With SevenNet-0 (machine-learned potential), we obtain for orthorhombic Cs2Pb2Cl3Br3 [Pmmm] a G_VRH of 7.31 GPa and a Hill Young's modulus EH of 19.59 GPa.
Calculations on wurtzite AlSb (shear strain of +2.25% between the [11-20] and [0001] directions) with DFT (PBEsol) yield an average nearest-neighbour interatomic distance of 2.658 Å, a min. Sb–1NN distance of 2.658 Å and a maximum distance from Sb to its first-shell neighbors of 2.673 Å.
As measured, InF3 (hexagonal, R-3c) has a density of 4.39 g/cm³ (298 K). With DFT (PBEsol), we obtain for cubic InF3 [Pm-3m] a ρ of 4.033 g/cc, an average nearest-neighbour interatomic distance of 2.068 Å, a length of lattice vector a of 4.136 Å and a smallest separation between any indium atom and another atom of 2.068 Å.
Calculations on Li4I3Cl [Pm-3m] with DFT (PBE) yield a formation energy from the elements of -1.40 eV atom⁻¹.
With PBE+U, we obtain for orthorhombic HfWO5 [Pmc21] a computed bandgap energy of 2.09 eV.
Calculations on trigonal Mg2GeO4 [P-3m1] with DFT (PBE) yield a me* of 0.37 m0.
Calculations on monoclinic CoPtPdNi [Pm] (under biaxial strain of +0.5% in the (001) plane) with DFT (PBEsol) yield a DOS near EF (about ±0.2 eV) of 1.264 states/eV per atom, a spin polarization ratio near the Fermi energy of -63.85 %, a maximum local spin moment of 1.905 μB, an E(ε) − E(0) of 0.555 meV/atom and an average in-plane stress (σxx + σyy)/2 (tensile > 0) of 1.390 GPa.
With AM05, we obtain for trigonal MgSiP2 [P3m1] a min. optical phonon freq. at Γ (imag. as negative) of 74.29 cm⁻¹.
Calculations on tetragonal TaCo7 [P4/mmm] with DFT (PBEsol) yield a formation energy from the elements of -0.08 eV atom⁻¹.
With PBE+D4, we obtain for Cd6S3Se2Te [Cm] (-1.5% uniaxial strain along [001]) a me* of 0.09 m0.
Experimentally, TiNi (phase not stated) has a density of 6.45 g/cm³ (55-Nitinol, near-equiatomic). With DFT (PBEsol), we obtain for TiNi [P4/nmm] a ρ of 6.728 g/cc, an average nearest-neighbour interatomic distance of 2.475 Å, a length of lattice vector a of 3.063 Å, a lattice constant c of 5.606 Å and an average of the 9 shortest interatomic distances from the Ni site of 2.539 Å.
With DFT (PBEsol), we obtain for orthorhombic TaWO4 [Pmn21] a formation energy from the elements of -2.28 eV atom⁻¹.